First-principles data

monoclinic indium palladium bismuth antimonide (InPd₄BiSb₂) (space group Cc, No. 9) by HISS (remark: doubtful: it includes the strain energy of another functional's geometry) -> energy relative to the Imm2 order -15.97 meV/atom
monoclinic Al₃In₃As₄Sb₂ (space group Cm, No. 8) by rev-vdW-DF2 (remark: doubtful: it includes the strain energy of another functional's geometry) -> formation energy -0.2 eV per atom
monoclinic lithium silver selenide (Li₅AgSe₄) (space group C2/m, No. 12) by DFT-r2SCAN -> density 3.432 g/cm³, mean distance to the nearest neighbour 2.529 Å, lattice constant a 6.025 Å, lattice constant b 12.44 Å, lattice constant c 6.057 Å, β of the conventional cell 102.3 °
Ga2AsBi (space group I-42d) by AM05 -> volume 27 Å³ per atom
rhombohedral NbSiC₂ (space group R3m, No. 160), fixed TiSiC₂ cell by r²SCAN-L -> theoretical band gap 0.0 eV
CH3Cl3Sn (space group Pnma), at 1 GPa by r²SCAN0 -> theoretical band gap 6.2 eV
rhombohedral MoTaS₂Se₂ (space group R3m, No. 160) by PBEsol+DMFT -> largest lasting moment of a d shell in the paramagnet 0.000 μB, largest instantaneous moment of a d shell 1.758 μB, mass enhancement of the quasiparticles 1.007
L12 Pd₃Ti, +2.4% biaxial strain parallel to (111) by DFT-r2SCAN (remark: doubtful: the average over energy may be far from the value at the Fermi level itself, and can even change the other way) -> density of states within about 0.2 eV of the Fermi level 0.570 states/eV per atom, mean Fermi velocity 2.170 10⁵ m/s
monoclinic cesium potassium indium hydride (Cs₂KInH₄) (space group Cm, No. 8) by SevenNet-0 (machine-learned potential) (remark: without LO-TO splitting) -> highest zone-center phonon 1345 cm⁻¹
tetragonal NbRu₈ intermetallic (space group I4/mmm, No. 139) by mBEEF -> theoretical band gap 0.0 eV
tetragonal gallium aluminum arsenide (Ga₄AlAs₅) (space group I-4, No. 82) by SCAN -> electron effective mass 0.06 electron masses
monoclinic Zr₂Au₄Cd₃ intermetallic (space group C2/m, No. 12) by DFT (LDA) (remark: doubtful: it includes the strain energy of another functional's geometry) -> formation energy -0.4 eV per atom
cubic NbRu₂Li intermetallic (space group Fm-3m, No. 225) by r²SCAN-L -> volume 14 Å³ per atom
trigonal barium cadmium sulfide (Ba₂CdS₃) (space group P-3m1, No. 164) by DFT-PBEsol -> lowest optical phonon at the zone centre (negative if imaginary) 50.89 cm⁻¹
Zr5Ti3Co2Ag6 (space group I4mm), at 2.5 GPa by DFT-PBEsol -> change in volume -1.940 %
rhombohedral hafnium zirconium sulfide (Hf₃ZrS₈) (space group R-3m, No. 166), [1-100] axis strained by +3.6%, remaining dimensions unchanged by r²SCAN+D3(BJ) (remark: doubtful: two programs disagree under rev-vdW-DF2) -> energy relative to the unstrained cell 12.71 meV/atom
hexagonal Zr₆SiSb₂ (space group P-62m, No. 189) by DFT-PBEsol -> lowest optical phonon at the zone centre (negative if imaginary) 94.29 cm⁻¹
monoclinic Pt₃Zr₂SSe₉ (space group Cm, No. 8) by r²SCAN+D3(BJ) -> hole mass (harmonic mean over directions) 0.780 m_e
IrTi4Al5 (space group P4/mmm) by DFT-HSE06 -> lowest optical phonon at the zone centre (negative if imaginary) 71.71 cm⁻¹
trigonal iron nickel germanide (Fe₂Ni₃Ge) (space group P-3m1, No. 164) by MS2 -> theoretical band gap 0.0 eV
tetragonal Rh₃Cu₂Ag₂ intermetallic (space group I4mm, No. 107) by PET-OMat-S (machine-learned potential) -> volume 15 Å³ per atom
L12 Pt3Ag (space group Pm-3m), +1% uniaxial strain along [110], other dimensions held by DFT-r2SCAN -> mean Fermi velocity 4.288 10⁵ m/s, energy relative to the unstrained cell 1.504 meV/atom, uniaxial stress, positive in tension 2.965 GPa
trigonal Au₄Ga₃Bi₃ intermetallic (space group P3m1, No. 156), +1% (0001) biaxial strain, out-of-plane dimension fixed by DFT-HSE06 -> theoretical band gap 0.0 eV
CsNa2TaTeSe3 (space group Cm) by WC -> hole mass (harmonic mean over directions) 0.891 m_e
tetragonal Ti₃Cu₄ intermetallic (space group I4/mmm, No. 139), ε_[110] = -1.5%, uniaxial by DFT-PBEsol -> magnetic moment 0.0 μB per atom
rhombohedral calcium selenide (Ca₄Se₃) (space group R-3m, No. 166), +1.5% (11-20) biaxial strain, out-of-plane dimension fixed by DFT-PBEsol -> density of states within about 0.2 eV of the Fermi level 0.227 states/eV per atom, energy relative to the unstrained cell 3.585 meV/atom, mean in-plane stress, positive in tension 1.370 GPa
Mg3As2 (space group C2/m) by DFT-HSE06 -> formation energy -0.7 eV per atom; vs measured: Mg3As2 (cubic, Ia-3): formation enthalpy -421 kJ/mol
triclinic C₂₆H₁₀N₄ (space group P-1, No. 2), 4 GPa by rVV10 (remark: doubtful: the cell isn't fully relaxed; without LO-TO splitting) -> highest zone-center phonon 3160 cm⁻¹
hexagonal Cr₃Fe intermetallic (space group P6₃/mmc, No. 194) by DFT-r2SCAN -> density of states within about 0.2 eV of the Fermi level 1.874 states/eV per atom
anatase-type SnO₂ by optB88-vdW -> hole mass (harmonic mean over directions) 4.685 m_e
tetragonal strontium platinum germanide (SrPtGe₃) (space group I4mm, No. 107), -3% biaxial strain parallel to (001) by vdW-DF-cx -> density of states within about 0.2 eV of the Fermi level 0.295 states/eV per atom
rhombohedral beryllium mercury zinc selenide (BeHg₂Zn₂Se₅) (space group R3m, No. 160) by PET-OMat-S (machine-learned potential) -> bulk modulus 51 GPa